Computed values

Crystal & Symmetry & Functional & Plasma frequency [eV] & Rms Fermi velocity [×10⁵ m/s] & Resistivity times mean free path [×10⁻¹⁶ Ω m²] & Lowest plasma frequency [eV] & Highest plasma frequency [eV] & Resistivity times mean free path along best axis [×10⁻¹⁶ Ω m²] \\
\hline
Zr2Ti2BiAs & I4mm & r2SCAN & 2.05 & 2.31 & 31.0 & 1.40 & 2.30 & 24.7 \\